| Formula | Space group | System | Functional | Remark | Result |
|---|---|---|---|---|---|
| α-Al₂O₃ | - | nearest-neighbor C_O–Cuᵢ pair, charge +1, spin 1, about C1 symmetry, nucleus: Cu with 1 C at 1.89 Å, 5 O at 1.98 to 2.11 Å and 2 Al at 2.21 to 2.27 Å, part of the defect, 1.89 Å from the atom with the most spin | HSE | - | net unpaired spin inside the atomic Voronoi polyhedron 0.535 electrons; PAW-sphere s spin population of the atom 0.019 electrons; Np↑ − Np↓ in the atom's PAW sphere 0.010 electrons; Nd↑ − Nd↓ in the atom's PAW sphere 0.493 electrons |
| Ge(100)-(2×1), with one H on each dimer atom, after adsorbing 0.8 HF per nm² | - | removal of one surface atom as GeH2(g), 1.28 nm² cell | r2SCAN+rVV10 | not checked against measurements; a rebuilt layer, which a real surface needn't reach; an upper bound | lowest removal energy found among the sites, with any ligands supplied by the surface 3.98 eV |
| thermal MoI₄/(CH₃)₃CNH₂ ALD of Mo₂N on β-Mo₂N(001) with Mo/N termination | - | doses: 10 Pa for 2 s then 100 Pa for 10 s, with 5 s purges | a mean-field microkinetic model on r2SCAN+rVV10//rev-vdW-DF2 (worse than guessing on published processes) | this model missed its lab check; the model lacks some of a nitride's states, so a lack of growth may be false; growth from the precursor alone may be false; no growth of Mo2N; that may be false, as this functional puts deposition too far uphill | net areal density of Mo atoms added per cycle at 100 °C 0.00 atoms/nm²; net areal density of N atoms added per cycle at 100 °C 0.00 atoms/nm²; net areal density of Mo atoms added per cycle at 200 °C 0.00 atoms/nm²; net areal density of N atoms added per cycle at 200 °C 0.00 atoms/nm²; net areal density of Mo atoms added per cycle at 300 °C 0.019 atoms/nm²; net areal density of N atoms added per cycle at 300 °C 0.00 atoms/nm² |
| polar orthorhombic (Pca21) HfO2 with Sc on 6.25% of the cation sites and compensating vacancies on 1.56% of the O sites | - | (001) film at -2% biaxial strain, one quasi-random Hf30Sc2O63 cell, lowest unconstrained path found for polarization reversal in 32 formula units | HSE06 on r2SCAN+rVV10 geometries | not checked against measurements; the path passes a structure below both polar states | barrier height for polarization switching 30.8 meV per formula unit |
| HfSiO₄ | I4₁/amd, no. 141 | Cuᵢ center | HSE | a lower state may be missing; the carriers may be the host's own; less sure for a partly filled d or f shell; the host's gap may be too narrow; this method missed its lab check | E(+1/+2) - E_VBM 2.15 eV; E_CBM - E(+1/+2) 5.10 eV; E(-1/+1) - E_VBM 5.80 eV; E_CBM - E(-1/+1) 1.45 eV |
| amorphous Ga-Zn-O with Ga:Zn = 5:1 | - | O atom (bonded to 2 Ga and 2 Zn at 1.84 to 2.22 Å), defect-free, quenched sample 3 | r2SCAN with semicore states | such values missed their lab check; a learned potential made the glass; the sign means little, as η is near 1 | oxygen-17 quadrupolar coupling C_Q 3.71 MHz |
| CHCCHO(a) → CHCCO(a) + H(a) on the Rh(100) facet | - | - | rev-vdW-DF2 | - | TS C···H distance (bond cleavage) 1.27 Å; transition-state imaginary-mode wavenumber with immobile slab atoms, sign dropped 310 1/cm; net Bader charge of the adsorbate at the transition state -0.46 e; ZPVE correction to the forward barrier height -0.13 eV |
| gaseous As(tBu) | - | name: (tert-butyl)arsenic | binary-encounter-Bethe (BEB) theory on G0W0 levels//ωB97X-D3(BJ) | this method missed its lab check | total electron-impact ionization cross section at the peak 16.2 Å² |
| 4H-SiC | - | nearest-neighbor As_Si–Ti_Si pair, 4H polytype, charge 0, spin 1/2, on the hexagonal site of Si and the quasi-cubic site of Si, about Cs symmetry, nucleus: Ti with 4 C at 2.01 to 2.13 Å, part of the defect and with the most spin | DD-PBE0 on HSE06 geometries | transition-metal guests' couplings missed their lab check; much of the isotropic part may be the PAW potential's error; the orbital term is left out, and may be large | isotropic hyperfine parameter a for ⁴⁷Ti 25.4 MHz |
| m-HfO₂ | - | nearest-neighbor Ca_Hf–W_Hf pair, charge +1, spin 1/2, about C1 symmetry, nucleus: Hf with 7 O at 2.04 to 2.20 Å, 2.09 Å from the atom with the most spin | HSE | this charge is never the stable one | net unpaired spin inside the atomic Voronoi polyhedron -0.017 electrons; PAW-sphere s spin population of the atom -0.001 electrons; Np↑ − Np↓ in the atom's PAW sphere -0.001 electrons; Nd↑ − Nd↓ in the atom's PAW sphere -0.018 electrons |
| dissociation of adsorbed CH₃CH(CH₃)OH into adsorbed CH₃CH(CH₃)O and H on Ru(0001) with 1.9 preadsorbed Cp ligands per nm² | - | 1.59 nm² cell | rev-vdW-DF2 | this method missed its lab check on clean surfaces' barriers; any barrier to entering the layer is left out | transition-state energy relative to the gas-phase reactant -0.15 eV |
| amorphous indium gallium zinc oxide with an atomic ratio of In:Ga:Zn = 5:1:3 | - | H atom (of a hydroxyl; nearest O at 0.975 and 2.03 Å; its O has Zn at 2.20 Å (which has 5 O), In at 2.25 Å (6 O), In at 2.32 Å (5 O), In at 2.46 Å (6 O)) at interstitial H (charge +1; as a hydroxyl; nearest metals Zn at 2.6 Å, In at 2.6 Å, In at 2.7 Å, In at 2.7 Å and In at 2.8 Å) | r²SCAN | such values missed their lab check, which had only other elements; a learned potential made the glass | ²H quadrupole coupling constant C_Q 0.263 MHz; asymmetry parameter η of the electric field gradient tensor 0.01 |
| amorphous In-Ga oxide (In:Ga = 2:1) | - | O atom (bonded to 3 In and 1 Ga; 3.73 Å from the defect) at an O vacancy (charge +2; the missing O was bonded to 1 In and 2 Ga; nearest metals Ga at 2.1 Å, In at 2.2 Å, Ga at 2.6 Å, Ga at 2.8 Å and In at 3.6 Å) | r²SCAN | such values missed their lab check; a learned potential made the glass; includes a lasting rearrangement of the glass | oxygen-17 quadrupolar coupling C_Q 2.19 MHz; asymmetry parameter η of the electric field gradient tensor 0.81 |
| H-covered Si(110) with one adatom bound to each topmost Si | - | etch step (*Si)(*SiH)SiI2 → the surface without it + SiI2(g) (SiI2 leaving; once the site has reacted with 1 HI), 1.25 nm² cell | transition-state theory on r2SCAN+rVV10 | this method missed its lab check on barriers | log10 rate constant for passage through the transition state (s⁻¹, T = 25 °C) -6.5; log10 rate constant for passage through the transition state (s⁻¹, T = 250 °C) 2.3; log10 rate constant for passage through the transition state (s⁻¹, T = 600 °C) 7.0 |
| zincblende ZnS | F4̄3m, no. 216 | Wᵢ center, with the pure elements as reservoirs | r2SCAN with HSE06 band edges | a lower state may be missing; not checked against measurements | formation energy with the Fermi level at midgap 5.76 eV; energetically most favorable charge state, Fermi level halfway between VBM and CBM 2 e |
| (0001) surface of α-quartz SiO₂ with 9.7 F per nm² | - | etch step (*O)SiF3 + Cl(g) → *O• + SiClF3(g) (Cl• breaking the last Si-O back bond, from the Si side; once the site has reacted with 1 HF), 1.44 nm² cell | HSE06-D3(BJ)//r2SCAN+rVV10 | this method missed its lab check on barriers; semilocal DFT tends to lower or remove radicals' barriers; without the halogen atom's spin-orbit coupling | ETS relative to the separated reactants 1.47 eV |
| indium vacancy (V_In) in the vicinity of the Al₂O₃/In₀.₅Ga₀.₅As(110) interface | - | 2.6 Å into the In0.5Ga0.5As from interface 2, the lower (110) face of In0.5Ga0.5As against Al2O3, at a site bonded to 4 As | HSE | one site in one model; one charge is only metastable; the defect moves or rebonds away from this site; this method missed its lab check | (+2/+1) charge transition level above the VBM of In₀.₅Ga₀.₅As -0.38 eV; energy from the +2/+1 defect transition level up to the In₀.₅Ga₀.₅As CBM 0.89 eV; (+2/+1) charge transition level above the a-Al₂O₃ VBM 2.93 eV; E_CBM(a-Al₂O₃) − ε(+2/+1) 2.51 eV |
| Si₂N₂O | Cmc2₁, no. 36 | diffusion of interstitial Fe, path: the lowest for long-range travel along one line, charge +2 | r²SCAN | the supercell may bias an open shell's anisotropy; a doubtful electronic state; not checked against measurements | migration energy Em at ΔV/V0 = -1.5% (hydrostatic) 0.780 eV; migration energy Em at ΔV/V0 = +1.5% (hydrostatic) 0.522 eV; activation energy for migration under -2% biaxial strain in the (001) plane 0.961 eV; activation energy for migration under +2% biaxial strain in the (001) plane 0.394 eV; hopping barrier at ε = -1% under uniaxial stress σ ∥ [100] 0.630 eV; hopping barrier at ε = +1% under uniaxial stress σ ∥ [100] 0.662 eV |
| an O vacancy with added 2 F near the interface of SiO2 on the polar faces of GaN | - | 1.4 Å into the amorphous SiO2 from interface 2, the N face, (000-1), of GaN against SiO2 | r²SCAN | one site in one model; includes a wider rearrangement of the stack; not checked against measurements | Eb relative to 2 isolated F atoms (Eb > 0 if bound), EF at the valence band maximum of GaN 6.27 eV; Eb relative to 2 isolated F atoms (Eb > 0 if bound), EF at midgap of GaN 8.64 eV |
| B–N bond rupture of B(NH₂)₂–NHB(NH₂)₂, a boron nitride cluster model, by water-solvated HF | - | 3 further explicit waters, etchant at 1 mol/L, associative path | ωB97M-V/SMD//B3LYP-D4 | this method missed its lab check | electronic energy of INT3 (adduct) relative to the separated reactants -60.2 kJ mol⁻¹; electronic energy ΔE of transition state 4 (B–N bond rupture) referenced to the free reactants -33.3 kJ mol⁻¹; electronic energy of the post-reaction complex with respect to the separated reactants -115.7 kJ mol⁻¹ |
| gaseous Ga(CF3)2 | - | name: bis(trifluoromethyl)gallium | G0W0@ωB97X-D3(BJ)//ωB97X-D3(BJ) | not checked against measurements | EB of occupied level 13 (numbered from the HOMO, degenerate levels grouped) 23.3 eV; EB of occupied level 14 (numbered from the HOMO, degenerate levels grouped) 27.9 eV; EB of occupied level 15 (numbered from the HOMO, degenerate levels grouped) 38.0 eV; EB of occupied level 16 (numbered from the HOMO, degenerate levels grouped) 40.5 eV |
| reactant complex of the gas-phase oxidative addition Rh(C2H4)(acac) + N2H4 → Rh(C2H4)(acac)(NH2)2 | - | singlet; acac: acetylacetonate | ωB97X-D3(BJ) | - | entropy difference ΔS vs. free reactants (298 K, 1 bar) -169.3 J/(mol K); Hirshfeld partial charge summed over the first reactant's atoms -0.21 e |
| HfB₂ | P6/mmm, no. 191 | diffusion of interstitial N, at the highest saddle for diffusion within the (001) plane, N next to 1 B | r²SCAN | - | d_min(N-B) 1.42 Å; distance from N to the nearest ideal B lattice site 1.17 Å; nitrogen hopping distance 1.56 Å |
| Al₃Ru₂ | I4/mmm, no. 139 | vacancy-mediated Na diffusion, on Al's site, paired with a vacancy of Al | RPBE on r2SCAN geometries | not checked against measurements; an upper bound; activation energies built on it missed their lab check | migration energy in the (001) plane 1.22 eV; upper bound on the migration barrier for three-dimensional diffusion 3.34 eV; highest transition-state energy among the impurity hops, referenced to the ground-state impurity–vacancy complex 0.22 eV |
| Pca2₁ ZrO₂ with 6.25% La on cation sites and 3.12% Cl on anion sites | - | stress-free, one quasi-random Zr30La2O62Cl2 cell, single domain, axis 1 the long one and 3 along the polarization as counted from fluorite | r²SCAN | not checked against measurements | piezoelectric charge constant d33 -3.2 pm/V; piezoelectric charge constant d31 -4.8 pm/V; piezoelectric charge constant d32 -2.9 pm/V; piezoelectric charge constant d15 -4.2 pm/V; piezoelectric charge constant d24 8.4 pm/V; d33,f of a substrate-clamped film along the c axis -5.37 pm/V |
| ferroelectric Pca21-phase ZrO₂ with uncompensated V_O (3.12% of O sites) | - | (001) film at +2% biaxial strain, Zr32O62 cell, uniform polarization reversal with oxygen crossing the cation planes, through Pbcm | r2SCAN+rVV10 | - | average anion displacement during polarization switching, measured against the cations 0.715 Å; path-averaged Z* per anion -2.09 e |
| CO on S's site in free-standing monolayer 1T-SnS2 | - | - | rev-vdW-DF2 | - | ground-state charge for electron chemical potential at midgap 0.00 e |
| gas-phase dissociation Mg(OiPr)2⁺ → Mg(OiPr)⁺ (rearranged) + OiPr | - | - | ωB97M-V//ωB97X-D3(BJ) | not checked against measurements | 0 K dissociation energy 2.30 eV |
| clean InAs (110) | - | neutral Sn atom on In's site, 1.57 nm² cell | r2SCAN+rVV10 | - | average bond length between Sn in the outermost atomic layer and its host neighbors 2.66 Å; ⟨d(Sn–host)⟩ for Sn in atomic layer 2 2.63 Å; average bond length between Sn in the third atomic layer and its host neighbors 2.66 Å; mean length of the Sn atom's bonds to the host in the fourth atomic layer 2.67 Å; average Sn–host bond length for Sn in the sixth atomic layer 2.67 Å |
| gas-phase ion-pair formation e⁻ + SePhCl → SeCl⁻ + Ph⁺ + e⁻ | - | - | ωB97M-V//ωB97X-D3(BJ) | not checked against measurements | thermodynamic threshold energy at 0 K 8.78 eV |
| amorphous In-Ga-O with In:Ga = 1:5 | - | In atom (bonded to 5 O; to 6 O without the defect; 2.55 Å from the defect) at an O vacancy holding two H (charge +2; as one H on metal and a hydroxyl; the missing O was bonded to 1 In and 2 Ga; nearest metals Ga at 1.8 Å, Ga at 1.9 Å, In at 2.5 Å, Ga at 3.2 Å and Ga at 3.6 Å) | HSE06 on r2SCAN geometries | such values missed their lab check, which had only other elements; a learned potential made the glass; the sign means little, as η is near 1 | ¹¹⁵In quadrupole coupling C_Q (eQV_zz/h) 325 MHz |
| single N₂ molecule in an interstitial position in amorphous Ga₂O₃ | - | - | HSE | a learned potential made the glass; not checked against measurements; a lower hop is often missed; one hop doesn't show how mobile it is | standard deviation of the lowest single-hop N₂ migration barrier over void-adjacent sites in charge state 0 0.76 eV |